We ran r2SCAN+U on La2NiRhO6 [C2/m] and found that its quadrupole coupling size (Ni) is 0.897 MHz, its highest NQR line (Ni) is 0.461 MHz, its field gradient Vzz (Rh) is -17.0 ×10²¹ V/m² and its field gradient's asymmetry (Rh) is 0.02.
When Sr2CuCrO3S [P4/nmm, no. 129] is calculated with r2SCAN, the quadrupole coupling size (Cr) is 25.3 MHz, the highest NQR line (Cr) is 12.7 MHz, the field gradient Vzz (S) is 1.86 ×10²¹ V/m², the field gradient's asymmetry (S) is 0.00, the quadrupole coupling size (S) is 3.11 MHz and the highest NQR line (S) is 1.56 MHz.
When C12H12N2O2 [P21/c] is calculated with r2SCAN+rVV10, the quadrupole coupling size (N) is 4.12 MHz and the highest NQR line (N) is 3.32 MHz.
When Cs6K3GaSb4 [P63/mmc, no. 194] is calculated with r2SCAN+rVV10, the quadrupole coupling size (K) is 2.58 MHz, the highest NQR line (K) is 1.30 MHz, the field gradient Vzz (Ga) is 12.4 ×10²¹ V/m², the field gradient's asymmetry (Ga) is 0.00, the quadrupole coupling size (Ga) is 51.4 MHz and the highest NQR line (Ga) is 25.7 MHz.
When CoAu3(NH3)6(CN)6·2H2O [P-1, no. 2] is calculated with r2SCAN+rVV10, the quadrupole coupling size (O) is 8.67 MHz and the highest NQR line (O) is 2.36 MHz.
When HfGe2O6 [C2/c, no. 15] is calculated with r2SCAN, the quadrupole coupling size (Ge) is 24.2 MHz and the highest NQR line (Ge) is 3.99 MHz.
We ran r2SCAN on Ca2TiIrO6 [P21/c, no. 14] and found that its quadrupole coupling size (Ti) is 4.12 MHz and its highest NQR line (Ti) is 0.839 MHz.
We ran r2SCAN on La2Pt4Sn3Sb [P-4m2] and found that its quadrupole coupling size (Sb) is 164 MHz and its highest NQR line (Sb) is 49.1 MHz.